DFT results

As2MnZn2 (Pmmn, orthorhombic), transition: Néel
functional: r2SCAN+rVV10 fit to orders, mean field
mean-field Néel temperature by the fit to orders: 1311 K

CoCsO2 (Pna2_1, orthorhombic), transition: Néel
functional: r2SCAN+U fit to orders
mean-field Néel temperature by the fit to orders: 1112 K
Curie-Weiss temperature by the fit to orders: -1198 K
magnon bandwidth by the fit to orders: 142 meV
magnon speed by the fit to orders: 45.4 km/s

F6FeNaPd (P312, trigonal), transition: Néel
functional: r2SCAN+U fit to orders, mean field
mean-field Néel temperature by the fit to orders: 23 K

Cl4CsMn (P4/mbm, tetragonal)
functional: r2SCAN+U+rVV10 fit to orders, mean field
mean-field Néel temperature by the fit to orders: 566 K

Fe2O5P (I4_1md, tetragonal), transition: Néel
functional: r2SCAN+U fit to orders
mean-field Néel temperature by the fit to orders: 865 K
Curie-Weiss temperature by the fit to orders: 503 K
magnon bandwidth by the fit to orders: 221 meV
magnon speed by the fit to orders: 7.5 km/s

CaIrO4 (P2/c, monoclinic), transition: Néel
functional: r2SCAN fit to orders, mean field
mean-field Néel temperature by the fit to orders: 852 K

CsFeO2 (P2_12_12_1, orthorhombic), transition: Néel
functional: r2SCAN+U fit to orders, mean field
mean-field Néel temperature by the fit to orders: 1385 K

Cl3MnNa (R-3, rhombohedral)
functional: r2SCAN+U+rVV10 fit to orders, mean field
mean-field Néel temperature by the fit to orders: 16 K

AgFe2OF5 (Imm2), transition: Néel
functional: r2SCAN+U fit to orders
mean-field Néel temperature by the fit to orders: 822 K
Curie-Weiss temperature by the fit to orders: -869 K
magnon bandwidth by the fit to orders: 80 meV
magnon speed by the fit to orders: 28.2 km/s

Cl3CrCs (Cc, monoclinic), transition: Néel
functional: r2SCAN+U fit to orders, mean field
mean-field Néel temperature by the fit to orders: 208 K

F8RuTi (P2_1/c, monoclinic), transition: Néel
functional: r2SCAN+U fit to orders, mean field
mean-field Néel temperature by the fit to orders: 32 K

MnO (R-3m, rhombohedral), transition: Néel
functional: r2SCAN+U fit to orders, mean field
mean-field Néel temperature by the fit to orders: 245 K

FeO2Tl (R-3c, rhombohedral), transition: Néel
functional: r2SCAN+U fit to orders, mean field
mean-field Néel temperature by the fit to orders: 1227 K

Rh2O3(II)-type Cr2O3, transition: Néel
functional: r2SCAN+U fit to orders
mean-field Néel temperature by the fit to orders: 181 K
Curie-Weiss temperature by the fit to orders: 0.0 K
magnon bandwidth by the fit to orders: 45 meV
magnon speed by the fit to orders: 6.0 km/s
lab value: Cr2O3 (R-3c): Curie-Weiss temperature -493 K

CsI3Ni (Pm-3m, cubic), transition: Néel
functional: r2SCAN+U fit to orders, mean field
mean-field Néel temperature by the fit to orders: 524 K

MnN2Si (P4_12_12, tetragonal), transition: Néel
functional: r2SCAN fit to orders
mean-field Néel temperature by the fit to orders: 753 K
Curie-Weiss temperature by the fit to orders: -1138 K
magnon bandwidth by the fit to orders: 89 meV
magnon speed by the fit to orders: 22.0 km/s